Calculated properties

## ZnCu3W2 [P4/mmm]
PBEsol results
E_form: 0.19 eV/atom